Crystal; Space group; Case; Method; Remark; Result
WC2; P6222; -; MACE-MPA-0 (machine-learned potential); -; lowest ω_opt(Γ) (< 0 if imaginary) -577.8 cm⁻¹
TlBiTe2; I4/mcm; -; PET-MAD-S 1.6 (machine-learned potential); doubtful: the cell is unstable against strain in DFT; "second-order elastic constant C11 30.90 GPa; second-order elastic constant C12 13.01 GPa; second-order elastic constant C13 12.40 GPa; second-order elastic constant C33 45.24 GPa; second-order elastic constant C44 -29.69 GPa"
SnZrHfS6; P3m1; ε_biax = -1% in the (0001) plane; PBE+D3(BJ); -; "energy relative to the unstrained structure 2.520 meV/atom; average of the two in-plane principal stresses (tension taken as positive) -1.689 GPa"
PtPdSi2; Pmn21; +3% uniaxial strain along [010]; PBEsol; -; "density of electronic states g(E) within roughly 0.2 eV on either side of the Fermi level 0.240 states/eV per atom; energy relative to the unstrained structure 6.956 meV/atom; uniaxial stress (tension positive) 4.790 GPa"
Fe2BiTiO6; R3; -; PBEsol; -; "density of electronic states g(E) within roughly 0.2 eV on either side of the Fermi level 0.778 states/eV per atom; spin polarization around the Fermi energy 17.91 %; maximum local spin moment 3.540 μB"
ordered Sn0.5Ge0.5Sb2Te4; -; ultrathin sheet, uniaxially strained by +2% along a shortest lattice vector; rev-vdW-DF2; -; electron affinity χ 4.39 eV
AlGa2N2Sb; P3m1; -; MACE-MPA-0 (machine-learned potential); without LO-TO splitting; highest phonon wavenumber at q = 0 (without LO–TO splitting) 579 cm⁻¹
VTa2C3; I4/mmm; ε_biax = +0.75% in the (001) plane; r2SCAN; -; "a 3.122 Å; lattice parameter c 13.18 Å; density 11.60 g/cm3; mean nearest-neighbour distance 2.141 Å; shortest C–neighbor distance in the first coordination shell 2.110 Å; longest center-to-vertex distance in the C coordination polyhedron 2.309 Å"